According to optB88-vdW//r²SCAN+rVV10, the reaction Mo(NtBu)2(NMe2)2 → Mo(NtBu)(NMe2)2* + NtBu* (Mo(NtBu)2(NMe2)2 = bis(tert-butylimido)bis(dimethylamido)molybdenum) at a full inhibitor layer of (dimethylamino)trimethylsilane (bound by SiMe3(NMe2) → SiC5H14N* + ½ H2; 2.0 per nm²), less one molecule per cell, on bare molybdenum(110) (1.54 nm² surface unit cell) (remark: not checked against measurements; the inhibitors move aside, over an unknown barrier) has a transition-state energy (relative to the separated reactants) of -2.48 eV, an activation barrier (from the adsorbed state) of 0.54 eV, a shift of the transition-state energy by the inhibitor (inhibited less uninhibited surface, each at its best site) of 1.74 eV and a reaction energy (from the separated reactants to the adsorbed products) of -3.22 eV.

According to HSE06-D3(BJ)//r²SCAN+rVV10, the reaction [C2H3O2]* + Ru(C6H6)(chd) → [C2H3O2]Ru(C6H6)* + chd (Ru(C6H6)(chd) = (benzene)(1,3-cyclohexadiene)ruthenium) at a full inhibitor layer of acetic acid (bound by AcOH + NH2* → C2H3O2* + NH3; 4.3 per nm²), less one molecule per cell, on a-Si3N4 with 4.3 NH2/nm² and 4.3 NH/nm² (1.16 nm² surface unit cell) (remark: not checked against measurements; from a constrained structure, not a true saddle; its edge-sharing tetrahedra may be unusually reactive; one patch of a glass that a learned potential made; the slab has a lower form; the true top may be higher) has a transition-state energy (relative to the separated reactants) of 2.24 eV and an activation barrier (from the adsorbed state) of 3.08 eV.

According to r²SCAN+rVV10, the reaction Ge-O + H2 → Ge-H + H-O of one molecule with one Ge-O bond in amorphous GeO2 (lowest found in a search over such bonds) (remark: barely checked against measurements; a learned potential made the glass; probably about 0.2 eV too low, to judge by coupled cluster on molecules; reducing the cations instead may be far more favourable) has a transition-state energy (relative to the free gas and the empty glass) of 1.32 eV.

At the rev-vdW-DF2//r²SCAN+rVV10 level, the reaction O-H* + Ru(EtCp)2 → O-Ru(EtCp)* + EtCpH (Ru(EtCp)2 = bis(ethylcyclopentadienyl)ruthenium) at a full inhibitor layer of (dimethylamino)trimethylsilane (bound by SiMe3(NMe2) + H* → SiC3H9* + C2H7N; 2.5 per nm²), less one molecule per cell, on OH-terminated α-cristobalite SiO2(101) (single silanols, 4.9 OH/nm²) (1.63 nm² surface unit cell) (remark: not checked against measurements; from a constrained structure, not a true saddle) shows a transition-state energy (relative to the separated reactants) of 1.67 eV and an activation barrier (from the adsorbed state) of 2.41 eV.

At the PBE0-D3(BJ) on r²SCAN+rVV10 geometries level, the reaction Si-CH3 + HCl → Si-Cl + CH4 of one molecule with one Si-CH3 bond in low-k organosilicate glass (SiCOH) with a 1:1 CH3:Si ratio (Si22C22O33H66 supercell) (single typical site: bond length 1.84 Å, Si under attack with 3 O and 1 C neighbors, departing C with 3 H and 1 Si neighbors and angles to the bond of 111°, 111° and 111°) (remark: barely checked against measurements; the glass is a bond-switching model; probably about 0.2 eV too low, to judge by coupled cluster on molecules) shows a transition-state energy (relative to the free gas and the empty glass) of 1.69 eV and an activation barrier (from the molecule's lowest state beside the bond) of 2.17 eV.

According to r²SCAN+rVV10, the reaction MoCl5 → MoCl4* + Cl* at a full inhibitor layer of (dimethylamino)trimethylsilane (bound by SiMe3(NMe2) + H* → SiC3H9* + C2H7N; 2.5 per nm²) on model ruthenium native oxide, disordered RuO2 on Ru(0001), OH density 3.8 per nm² (1.57 nm² surface unit cell) (remark: not checked against measurements; one patch of a glass that a learned potential made; the top may be a constrained point on the way into the layer) has a transition-state energy (relative to the separated reactants) of 0.04 eV, an activation barrier (from the adsorbed state) of 0.76 eV and a shift of the transition-state energy by the inhibitor (inhibited less uninhibited surface, each at its best site) of 2.29 eV.

According to rev-vdW-DF2//r²SCAN+rVV10, the reaction MoCl5 → MoCl4* + Cl* at a full inhibitor layer of aniline (bound by aniline → C6H6N* + ½ H2; 2.0 per nm²), less one molecule per cell, on bare tungsten(110) (1.48 nm² surface unit cell) (remark: not checked against measurements) has a transition-state energy (relative to the separated reactants) of -6.43 eV, an activation barrier (from the adsorbed state) of 0.18 eV, a shift of the transition-state energy by the inhibitor (inhibited less uninhibited surface, each at its best site) of -0.29 eV and a reaction energy (from the separated reactants to the adsorbed products) of -6.75 eV.

At the PBE0-D3(BJ) on r²SCAN+rVV10 geometries level, the reaction Hf-O + CH3OH → Hf-OCH3 + H-O of one molecule with one Hf-O bond in HfO2 glass (one typical site with d(Hf–O) = 2.17 Å, CN(attacked Hf) = 7 O, CN(leaving O) = 4 Hf, ∠Hf–O–Hf = 101°, 106° and 130° to this bond) (remark: barely checked against measurements; a learned potential made the glass; probably about 0.2 eV too low, to judge by coupled cluster on molecules; the search is unsure in glasses with a metal; the attacked bond doesn't fully break; a higher saddle may lie on the way) shows a transition-state energy (relative to the free gas and the empty glass) of 3.25 eV.

At the HSE06-D3(BJ)//r²SCAN+rVV10 level, the reaction Mo(C6H6)2 → Mo(C6H6)* + C6H6 at a full inhibitor layer of (dimethylamino)trimethylsilane (bound by SiMe3(NMe2) + H* → SiC3H9* + C2H7N; 2.7 per nm²), less one molecule per cell, on amorphous Al2O3 with 7.2 OH per nm² (1.11 nm² cell) (remark: not checked against measurements; a structure isn't fully relaxed; from a constrained structure, not a true saddle; one patch of a glass that a learned potential made; the slab has a lower form; the true top may be higher) shows a transition-state energy (relative to the separated reactants) of 0.41 eV and a shift of the transition-state energy by the inhibitor (inhibited less uninhibited surface, each at its best site) of -0.40 eV.

At the r²SCAN+rVV10 level, the reaction Mo(cht)(CO)3 → C10H7MoO3* + H* (by C-H scission; Mo(cht)(CO)3 = tricarbonyl(cycloheptatriene)molybdenum) on bare Pt(111) (1.07 nm² cell) (remark: this method missed its lab check on barriers; crowded by its periodic images; its electronic state is in doubt) shows a transition-state energy (relative to the separated reactants) of -3.23 eV.

At the optB88-vdW//r²SCAN+rVV10 level, the reaction HfCl4 → HfCl3* + Cl* at a full inhibitor layer of (dimethylamino)trimethylsilane (bound by SiMe3(NMe2) → SiC5H14N* + ½ H2; 2.0 per nm²), less one molecule per cell, on bare copper(100) (1.01 nm² surface unit cell) (remark: not checked against measurements) shows a transition-state energy (relative to the separated reactants) of -1.19 eV, an activation barrier (from the adsorbed state) of 0.28 eV, a shift of the transition-state energy by the inhibitor (inhibited less uninhibited surface, each at its best site) of -0.35 eV and a reaction energy (from the separated reactants to the adsorbed products) of -1.22 eV.

At the r²SCAN+rVV10 level, the reaction Ru(dmpd)2 → C14H21Ru* + H* (by C-H scission; Ru(dmpd)2 = bis(2,4-dimethylpentadienyl)ruthenium) at a full inhibitor layer of (dimethylamino)trimethylsilane (bound by SiMe3(NMe2) → SiC5H14N* + ½ H2; 1.9 per nm²), less one molecule per cell, on bare ruthenium(0001) (1.57 nm² surface unit cell) (remark: not checked against measurements; the inhibitors move aside, over an unknown barrier) shows a transition-state energy (relative to the separated reactants) of -2.09 eV, an activation barrier (from the adsorbed state) of 0.07 eV, a shift of the transition-state energy by the inhibitor (inhibited less uninhibited surface, each at its best site) of 1.56 eV and a reaction energy (from the separated reactants to the adsorbed products) of -2.74 eV.

At the rev-vdW-DF2 on r²SCAN+rVV10 geometries level, the reaction Si-C + H2 → Si-H + H-C of one molecule with one Si-C bond in SiBCN (amorphous, 8 at% H, model formula Si28B24N54C8H10) (single typical site: bond length 1.9 Å, Si under attack with 3 N and 1 C neighbors, departing C with 2 B and 2 Si neighbors and angles to the bond of 99°, 107° and 119°) (remark: barely checked against measurements; the glass is a bond-switching model; other bonds change too; this glass's gap and easiest reactions may be those of defects; probably about 0.2 eV too low, to judge by coupled cluster on molecules) shows a transition-state energy (relative to the free gas and the empty glass) of 3.29 eV and an activation barrier (from the molecule's lowest state beside the bond) of 3.50 eV.

At the rev-vdW-DF2//r²SCAN+rVV10 level, the reaction Ge2H6(g) → Ge2H5* + H* (dissociative adsorption) at two neighbouring rebonded atoms at a step's foot (bare Si and bare Si) on clean Si(001)-2x1, rebonded SB-stepped (surface cell area 4.73 nm²) (remark: r2SCAN+rVV10 missed its lab check on barriers; the steps were kept buckled, though a level form with spins is lower in some methods) shows a transition-state energy (relative to the separated reactants) of -0.61 eV.

At the optB88-vdW//r²SCAN+rVV10 level, the reaction Ru(EtCp)(dmpd) → Ru(dmpd)* + EtCp* (Ru(EtCp)(dmpd) = (2,4-dimethylpentadienyl)(ethylcyclopentadienyl)ruthenium) at a full inhibitor layer of acetylacetone (enol) (bound by Hacac → C5H7O2* + ½ H2; 3.4 per nm²) on bare TiN(100) slab (1.78 nm² surface unit cell) (remark: not checked against measurements; a surface atom is drawn up, over an unknown barrier; from a constrained structure, not a true saddle; its electronic state is in doubt) shows a transition-state energy (relative to the separated reactants) of 4.83 eV, an activation barrier (from the adsorbed state) of 5.59 eV and a shift of the transition-state energy by the inhibitor (inhibited less uninhibited surface, each at its best site) of 4.64 eV.

At the rev-vdW-DF2 on r²SCAN+rVV10 geometries level, the reaction Ti-O + NH3 → Ti-NH2 + H-O of one molecule with one Ti-O bond in TiO2 glass (one typical bond, r = 1.82 Å, θ(Ti–O–Ti) = 146°, nearest neighbors of attacked Ti: 5 O, of leaving O: 2 Ti) (remark: barely checked against measurements; a learned potential made the glass; other bonds change too; probably about 0.2 eV too low, to judge by coupled cluster on molecules; the search is unsure in glasses with a metal; the attacked bond doesn't fully break) shows a transition-state energy (relative to the free gas and the empty glass) of 2.23 eV and an activation barrier (from the molecule's lowest state beside the bond) of 1.10 eV.

At the r²SCAN on r²SCAN+rVV10 geometries level, the reaction P-O + HF → P-F + H-O of one molecule with one P-O bond in borophosphosilicate glass (BPSG) with 3 B and 2 P atoms per 14 Si atoms (Si28B6P4O75 cell) (at a single typical bond 1.57 Å long, where the attacked phosphorus has 4 P–O bonds and the leaving oxygen has 1 O–P and 1 O–Si bonds 134° apart) (remark: barely checked against measurements; the glass is a bond-switching model; other bonds change too; probably about 0.2 eV too low, to judge by coupled cluster on molecules; the highest of 2 saddles; the H passes by way of another atom; a higher saddle may lie on the way) shows a transition-state energy (relative to the free gas and the empty glass) of 1.00 eV and an activation barrier (from the molecule's lowest state beside the bond) of 1.52 eV.

At the rev-vdW-DF2//r²SCAN+rVV10 level, the reaction [C2H5O]* + Hf(NMe2)4 → NMe2* + [C2H5O]Hf(NMe2)3 (Hf(NMe2)4 = tetrakis(dimethylamido)hafnium) at a full inhibitor layer of ethanol (bound by EtOH + OH* → C2H5O* + H2O; 4.7 per nm²) on a-Ta2O5 slab with 4.7 surface OH per nm² (1.27 nm² surface unit cell) (remark: not checked against measurements; from a constrained structure, not a true saddle; one patch of a glass that a learned potential made; the products lie above the transition state; the slab has a lower form) shows a transition-state energy (relative to the separated reactants) of -0.15 eV.

At the rev-vdW-DF2//r²SCAN+rVV10 level, the reaction O-H* + MoOF4 → O-MoOF3* + HF on Cu native-oxide surrogate, Cu2O(100) with 5.6 bridging OH per square nanometer (1.43 nm² surface unit cell) (remark: r2SCAN+rVV10 missed its lab check on barriers; a lower path may exist) shows a transition-state energy (relative to the separated reactants) of -0.54 eV.

According to RPBE//r²SCAN+rVV10, the reaction MoO2Cl2 → MoO2Cl* + Cl* on bare iridium(111) (1.02 nm² surface unit cell) (remark: r2SCAN+rVV10 missed its lab check on barriers; a higher saddle may lie on the way) has a transition-state energy (relative to the separated reactants) of -0.23 eV and a largest barrier from a minimum on the path itself of 0.01 eV.